Task: estimate the PBEsol ΔSCF on r2SCAN geometries result for a Ti atom (bonded to 6 O at 1.89 to 2.21 Å and 1 N at 2.16 Å; bonded to the added O; 2.0 Å into the amorphous Al2O3 from the electrode's outer plane) at interstitial O (2.1 Å into the amorphous Al2O3 from the electrode's outer plane) in a stack of amorphous Al2O3 sandwiched between TiN(001) electrodes with 5.2 additional O atoms/nm² (remark: atoms' shifts narrowly missed their lab check; one small model of the interface; the stack has a lower, rebuilt form; includes a wider rearrangement of the stack; atoms move off their sites; a final state screened by an electron from the metal, up to 1 eV under the poorly screened one).
Answer: core-level Ti 2p3/2 binding energy (from the Fermi level, calibrated to one measured line) 456.89 eV, core-level Ti 2p binding-energy shift (relative to the mean line inside the electrode without the defect) 1.41 eV, initial-state part of the Ti 2p shift (relative to the mean line inside the electrode without the defect) 1.45 eV and final-state (screening) part of the Ti 2p shift (relative to the mean line inside the electrode without the defect) -0.04 eV

Q: What does PBEsol give for the band of the Si-O stretch of OH bonded to Si (mixed with the motion of the slab's own bonds; one mode per cell) at the reacting site before the step O-SiH2I* + H2O → O-SiH2(OH)* + HI (earlier: SiH2I2 binds at O-H and loses I as HI) on hydroxylated α-cristobalite SiO2(101) (single silanols, 4.9 OH/nm²) (1.6 nm² cell) (remark: not checked against measurements)?
A: The infrared intensity (per cell, field normal to the surface) is 44 km/mol.

Task: estimate the HSE06 ΔSCF on r2SCAN+rVV10 geometries result for a C atom (in a molecule with no bond to the surface; bonded to 3 H and C) of intact adsorbed acetic acid on (OH + H)/Si(100)-(2×1) (one pair per dimer, all OH on one side of the row) (coverage 0.85 per nm²) (remark: not checked against measurements; at best metastable, as a reacted form is lower).
Answer: core-level C 1s binding-energy shift (relative to C bonded to 3 H and C in gaseous AcOH) -1.35 eV

Q: What does r2SCAN give for an H atom (of a hydroxyl; nearest O at 0.979 and 1.67 Å; its O has Zn at 1.94 Å (which has 4 O), In at 2.06 Å (5 O)) at interstitial H (charge +1; as a hydroxyl; nearest metals Zn at 2.5 Å, Zn at 2.5 Å, Zn at 2.5 Å, In at 2.6 Å and In at 2.7 Å) in a-InGaZnO (In:Ga:Zn = 2:1:2) (remark: such values missed their lab check, which had only other elements; a learned potential made the glass; the structure isn't a minimum in HSE06)?
A: The quadrupole coupling C_Q of ²H is 0.242 MHz and the field-gradient asymmetry η is 0.05.

Q: What does RPBE//r2SCAN+rVV10 give for the etch step *La + *OH + HBr(g) → *La-Br + H2O(g) (HBr turning OH into H2O) on hydroxylated hexagonal La2O3(0001), with 10.0 OH per nm² (1.20 nm² cell) (remark: not checked against measurements; a better way to the gas may need less; the surface has many forms, and lower ones may exist; the surface is metastable, as it has a lower form)?
A: The desorption energy of the gaseous product is 0.03 eV.

Q: What does r2SCAN+rVV10 give for SiHMe3 adsorbed on bare Pt(111) (coverage 0.94 per nm², intact) (remark: at best metastable, as a reacted form is lower in r2SCAN+rVV10)?
A: The net Bader charge on the adsorbate is 0.05 e and the work function change on adsorption is -0.30 eV.

Task: estimate the PBEsol result for the band of the C-H stretch of CH3 bonded to Ru and Si (the 3rd highest in wavenumber of 3 such; one mode per cell) at the reacting site before the step Cl* + SiMe3* → SiMe3Cl (earlier: SiMe3Cl dissociates at its bond to Cl) on pristine Ru(0001) slab (1.0 nm² cell) (remark: not checked against measurements).
Answer: infrared intensity (per cell, field normal to the surface) 0.0 km/mol

Task: estimate the ωB97M-V/SMD//B3LYP-D4 result for the aqueous cleavage of the Al-O bond of [Al(OH)3-OSi(OH)3]⁻ (a cluster model of a silicate of Al) by H2O2 (keeping its O-O bond) (3 further explicit waters, etchant at 1 mol/L, a path on which the metal first binds the new group) (remark: this method missed its lab check; includes the metal's uptake of water; the metal may hold too few waters; forms with a further bridge, which can be much lower, were left out).
Answer: electronic energy of the product complex relative to the separated reactants -35.9 kJ/mol

Q: What does rev-vdW-DF2 with HSE06 band edges give for a P_S center in hexagonal CdS (with the pure elements as reservoirs) (remark: not checked against measurements)?
A: The formation energy with Fermi level in mid gap is 2.28 eV and the most stable charge with Fermi level in mid gap is -1 e.

Q: What does r2SCAN give for an O atom (bonded to 1 In, 1 Ga and 1 Zn; 2.76 Å from the defect) at interstitial H (charge -1; as H on metal; nearest metals Ga at 1.8 Å, In at 2.0 Å, Zn at 2.5 Å, In at 3.1 Å and Ga at 3.2 Å) in a-InGaZnO (In:Ga:Zn = 2:1:1) (remark: such values missed their lab check; a learned potential made the glass; usually not the lowest form at this charge)?
A: The quadrupole coupling C_Q of ¹⁷O is 4.12 MHz and the field-gradient asymmetry η is 0.76.

Q: What does optB86b-vdW on r2SCAN geometries give for a W_Nb center in NbC [Fm-3m] (rich limits set by the pure elements or spontaneous vacancies, ignoring other compounds) (remark: not checked against measurements)?
A: The solution energy (Nb-rich, W from bulk W) is 0.40 eV and the solution energy (C-rich, W from bulk W) is 0.28 eV.

Task: estimate the r2SCAN+rVV10 result for initially bare bixbyite In2O3(111), after adsorbing 0.6 HBr per nm² (1.78 nm² cell).
Answer: mean Bader charge before the modification (surface O bonded to 1 H of the added atoms) -1.24 e, mean Bader charge after the modification (surface O bonded to 1 H of the added atoms) -1.26 e, mean length of the intact back bonds to In before the modification (surface O bonded to 1 H of the added atoms) 2.138 Å and mean length of the intact back bonds to In after the modification (surface O bonded to 1 H of the added atoms) 2.299 Å